Computed values

optB88-vdW gives Ta2IrAl3 (space group P6_3/mmc) (remark: doubtful: it includes the strain energy of another functional's geometry) a formation energy from the elements of -0.5 eV per atom.